DFT results

formula & case & theory & remark & removal energy of the most easily removed site found, with surface species providing any ligands [eV] \\
\hline
21.7 O per nm² adsorbed on fully Cl-capped Ge(111) (one Cl on every topmost Ge) & removal of one surface atom as GeO(g), 1.25 nm² slab cell & RPBE//r²SCAN+rVV10 & not checked against measurements; a rebuilt layer, which a real surface needn't reach; an upper bound & 5.73 \\
H-terminated 4H-SiC(000-1) (one H per top C) with 6.1 H per nm² replaced by F & removal of one surface atom as SiF4(g), 0.98 nm² slab cell & rev-vdW-DF2//r²SCAN+rVV10 & not checked against measurements; a rebuilt layer, which a real surface needn't reach; an upper bound; on the hexagonally stacked one of this polytype's two terraces & 8.61 \\
initially bare Si(111), with adatoms and rest atoms (2×2), after adsorbing 7.8 HBr per nm² & removal of one surface atom as SiBr4(g), 1.53 nm² cell & rev-vdW-DF2//r²SCAN+rVV10 & not checked against measurements; a rebuilt layer, which a real surface needn't reach; an upper bound & 1.39 \\